| compound | symmetry | functional | result |
|---|---|---|---|
| orthorhombic InMnZr2 | Pmma | DFT (r2SCAN) | largest magnetic moment from the spin density integrated over an atomic sphere 3.65 μ_B |
| monoclinic MnBi2TeO8 | C2/m | r²SCAN+U | largest magnetic moment from the spin density integrated over an atomic sphere 3.35 μ_B |
| CrGeOS | P1 | DFT (r2SCAN) | largest magnetic moment from the spin density integrated over an atomic sphere 2.90 μ_B |
| Cr(O2)F2 | C2/m | r²SCAN+rVV10 | largest magnetic moment from the spin density integrated over an atomic sphere 2.31 μ_B |
| tetragonal Al2RuFe | I4/mmm | DFT (r2SCAN) | largest magnetic moment from the spin density integrated over an atomic sphere 2.42 μ_B |
| CaMn5O7 | P21/m | r²SCAN+U | largest magnetic moment from the spin density integrated over an atomic sphere 4.14 μ_B; E(best non-AM order) − E(best AM order) -16 meV per magnetic atom |
| triclinic RuCoCa2O6 | P-1 | r²SCAN+U | largest magnetic moment from the spin density integrated over an atomic sphere 2.93 μ_B |
| monoclinic FePbKOF6 | P21/m | r²SCAN+U | largest magnetic moment from the spin density integrated over an atomic sphere 4.03 μ_B |